Computed values

single gas-phase pair of neutral O and Cl atoms, lowest-energy electronic solution found, vs. two non-interacting atoms; scalar-relativistic LDA (remark: not checked against measurements); pair interaction energy at an interatomic distance of 0.8 Å 65.95 eV; pair interaction energy at an interatomic distance of 0.9 Å 33.53 eV; pair interaction energy at an interatomic distance of 1 Å 15.47 eV; pair interaction energy at an interatomic distance of 1.1 Å 5.502 eV; pair interaction energy at an interatomic distance of 1.2 Å 0.114 eV; pair interaction energy at an interatomic distance of 1.3 Å -2.679 eV
3C-SiC, Co at an interstitial site (Co(i)); r2SCAN (remark: a lower state may be missing); on-site magnetic moment of Co in the +1 charge state, integrated over the PAW sphere 1.34 Bohr magnetons; on-site magnetic moment of Co in the 0 charge state, integrated over the PAW sphere 0.74 Bohr magnetons
reaction of Si(OH)3-OH with the HF2⁻ ion in water that breaks the Si-O bond, 3 extra explicit H2O, [etchant] = 1 M, associative pathway; DLPNO-CCSD(T)/CBS//B3LYP-D4 plus ωB97M-V/SMD solvation (remark: this method missed its lab check); maximum Gibbs energy rise from the reactants or any minimum to a later transition state at 25 °C 57.1 kJ mol⁻¹; base-10 logarithm of the per-bond Eyring rate in s⁻¹ at 25 °C and an etchant concentration of 1 mol L⁻¹ 2.8
yttrium tungsten boride Y3WB7 (Cmcm, no. 63), r2SCAN-optimized geometry with lattice parameters a < c < b; r2SCAN + SOC + Boltzmann transport with a constant mean free path (remark: the same calculation in r2SCAN missed its lab check); Hall carrier concentration n_H at 295 K (from the magnitude of the mean R_H) 0.203 ×10²² cm⁻³; μ_H/λ at 295 K (mean free path λ in nm) 4.28 cm² V⁻¹ s⁻¹
substrate-free ZrO2 film with a thickness of 8 cation layers, cut parallel to the (101) plane of the polar Pca21 crystal, polar c axis, -3% in-plane biaxial strain, unpassivated, face labels refer to the polarization before relaxation; one-shot HSE06 on r2SCAN+rVV10 orbitals and geometries (remark: not checked against measurements); energy of the equally strained parent crystal relative to the unstrained bulk monoclinic (P21/c) phase 134.3 meV per cation
MoP (P-6m2), free-standing 0.92 nm diameter [10-10] nanowire, 26 atoms per repeat, as Mo13P13; PBEsol on rescaled r2SCAN geometries (remark: this method missed its lab check on elements' work functions); electron work function 4.36 eV
gas-phase reaction ZrCp(OiPr)3 → ZrCp(OiPr)2 + OiPr; a collision-limit estimate on PBE0-D3(BJ) (remark: not checked against measurements); log10 of the upper-bound first-order rate constant (s⁻¹) in the high-pressure limit at 200 °C -27.8; log10 of the upper-bound first-order rate constant (s⁻¹) in the high-pressure limit at 300 °C -19.4; log10 of the upper-bound first-order rate constant (s⁻¹) in the high-pressure limit at 400 °C -13.5
the fcc Ir(111) / about 5 Å of melt-quenched TiN / fcc Ir(111) junction, the lowest in energy of 3 small samples, listed from the bottom up, close-packed rows parallel, the two leads aligned; r2SCAN (remark: this method missed its lab check; a learned potential made the glass; the film has reacted with the leads); W_sep (rigid) at the weakest rigid cut 4.21 J/m²; relaxed separation work at the cut weakest under rigid separation 3.93 J/m²; rigid W_sep of the interface between lower Ir and TiN 4.54 J/m²; rigid W_sep at the TiN/upper Ir interface 4.59 J/m²
low-density amorphous InGaZnO4 (5.24 g/cm³), Zn atom (bonded to 4 O; 3.50 Å from the defect) at interstitial H (charge +1; as a hydroxyl; nearest metals Zn at 2.5 Å, Zn at 2.6 Å, Zn at 2.6 Å, In at 2.7 Å and In at 3.2 Å); LAK on r2SCAN geometries (remark: such values missed their lab check; a learned potential made the glass; includes a lasting rearrangement of the glass); ⁶⁷Zn quadrupole coupling constant (C_Q) 20.7 MHz
AlN:Ca,Si (25 and 25 cat%, respectively), layered hexagonal structure with the layers fixed flat, σ = 0, single SQS configuration, Al24Ca12Si12N48; PBEsol (remark: the same calculation in HSE06 missed its lab check); calculated bandgap energy (counting any defect levels) 1.96 eV
HfO2 (P42/nmc), interstitial Ni; G0W0 from r2SCAN + r2SCAN relaxation energies (remark: a lower state may be missing; less sure for a partly filled d or f shell; the host's gap may be too narrow; a doubtful quasiparticle; not converged with the cell's size; not checked against measurements); transition level ε(0/+1) measured from the VBM 5.03 eV
Si(GeH3)(OH)2-H + HO2⁻ reaction (Si-H oxidation in water, cluster model of SiGe), microsolvated by 3 additional H2O, c(etchant) = 1 mol/L, oxidation in multiple steps; B3LYP-D4/C-PCM (remark: this method missed its lab check); Gibbs free energy increase at 25 °C between the two points that define the ωB97M-V barrier 57.8 kJ mol⁻¹
Si, Al on a lattice site neighboring Ni at an interstitial site (Al(Si)–Ni(i)), charge 0, spin 1/2, about Cs symmetry, nucleus: Ni with 5 Si at 2.31 to 2.38 Å and 1 Al at 2.36 Å, part of the defect and with the most spin; HSE06 (remark: transition-metal guests' couplings missed their lab check; much of the isotropic part may be the PAW potential's error; the orbital term is left out, and may be large); isotropic ⁶¹Ni hyperfine interaction 58.8 MHz
magnesium oxide MgO, As substitutional on Mg (As(Mg)), 1×10²⁰ cm⁻³ of defects in the +3 charge state, neglecting phonon-carrier scattering; PBEsol (partly with r2SCAN force constants) + T-matrix and Boltzmann transport (remark: the same calculation in r2SCAN missed its lab check on dopants that give free carriers; the defect's scattering is probably a little low); 200 K lattice thermal conductivity 56.9 W m⁻¹ K⁻¹; 400 K lattice thermal conductivity 30.4 W m⁻¹ K⁻¹; 600 K lattice thermal conductivity 20.4 W m⁻¹ K⁻¹
Ge-H oxidation of GeH(GeH3)F-H (Ge cluster model) by H2O2(aq), microsolvated by 3 additional H2O, c(etchant) = 1 mol/L, oxidation in multiple steps; ωB97M-V/SMD//B3LYP-D4 (remark: this method missed its lab check); ΔG(separated reactants → reactant complex) at 25 °C 26.4 kJ mol⁻¹; Gibbs free energy of the intermediate (adduct) relative to the separated reactants at 25 °C 72.4 kJ mol⁻¹; Gibbs energy ΔG of the post-reactive complex relative to the reactants at infinite separation (25 °C) -358.8 kJ mol⁻¹
S replacing Al at the coincidence interface between RuAl(110) and Ti(0001), 1 solute per 1.26 nm², 10:18 surface unit cell match, twist angle 5.3°, Ti strain -2.2% and -4.2%; r2SCAN (remark: not checked against measurements; an idealized interface, with no sites tried inside the Ti; the conductor would break within itself first); free-surface segregation energy from a substitutional site in bulk RuAl (negative if bound), solute on the RuAl fracture surface -1.46 eV
hydroxylated α-quartz SiO2(0001) (9.7 geminal silanols/nm²), etch step (*O)2Si(OH)2 + H2O(g) + H2O(g) → (*O)Si(OH)3 + *OH + H2O(g) (H2O breaking the Si-O back bond, with a second H2O as the proton's relay), simulation cell of 1.44 nm²; r2SCAN+rVV10 (remark: this method missed its lab check on barriers); forward barrier from the adsorbed state 1.96 eV; ΔE_TS vs. isolated reactants 0.80 eV; backward activation energy E_a,b (adsorbed products as reference) 0.66 eV
electron-impact cracking of CoClBr2 gas to CoBr2⁺ + Cl + 2e⁻; CCSD(T)//ωB97X-D3(BJ) (remark: not checked against measurements; some of this molecule's thresholds have a large triples correction; a ground state's spin is unsure); thermochemical reaction threshold ΔE(0 K) 12.07 eV
gas-phase dissociation Hf(OMe)4(AsH3)⁻ (rearranged) → Hf(OMe)4⁻ + AsH3; ωB97M-V//ωB97X-D3(BJ) (remark: not checked against measurements); ΔE of dissociation at 0 K 0.91 eV
Al-Sc compound Al3Sc (Pm-3m, no. 221), Si on Al's site at the superlattice intrinsic stacking fault on (111), R = 1/3[-1-12]; PBEsol on r2SCAN geometries (remark: not checked against measurements); ΔE_seg (site adjacent to the fault plane, nearest position, negative = segregation favored) -0.090 eV
the gas-phase dissociation SnMe2(OH)2 → SnMe2(OH) + OH; r2SCAN-D4//ωB97X-D3(BJ) (remark: not checked against measurements); bond cleavage energy at 0 K 3.88 eV
reaction IrCp(CO)2(g) + 5/4 NH3(g) → Ir(s) + 3/4 CpH(g) + 5/4 HCN(g) + 2 CO(g) + 3/2 H2(g); ωB97M-V with measured sublimation enthalpies (remark: this method missed its lab check); 298 K reaction enthalpy 2.83 eV
Hf-doped rutile TiO2 (2 Hf replacing Ti in 8 formula units), one quasi-random cell, stress-free, space group P1, the ideal rutile cell's axes a ≤ b, single domain at 0 K and fixed strain; PBEsol (remark: the same calculation in r2SCAN+rVV10 missed its lab check; the cell is polar, so this may be a frozen ferroelectric's response; undoped rutile TiO2 comes out much too soft); average static permittivity ⟨ε_s⟩ 89.2; static k-value in the a direction 78.3; static permittivity ε_b 88.6; static dielectric tensor component ε_cc 101
gas-phase dissociative ionization e⁻ + SbPhCl2 → SbPhCl⁺ + Cl + 2 e⁻; PBE0-D3(BJ)//ωB97X-D3(BJ) (remark: not checked against measurements); thermochemical reaction threshold ΔE(0 K) 10.73 eV